reaction Ni(PF3)4(g) + 1/2 Si2Cl6(g) + 3/2 H2(g) → NiSi(s) + 4 PF3(g) + 3 HCl(g) / rev-vdW-DF2 (remark: this method missed its lab check, putting depositions too far uphill) / electronic energy of reaction 3.07 eV / reaction Gibbs energy at 200 °C with all gaseous species at partial pressures of 1 bar -0.16 eV / reaction Gibbs energy at 300 °C with all gaseous species at partial pressures of 1 bar -0.77 eV / reaction Gibbs energy at 400 °C with all gaseous species at partial pressures of 1 bar -1.38 eV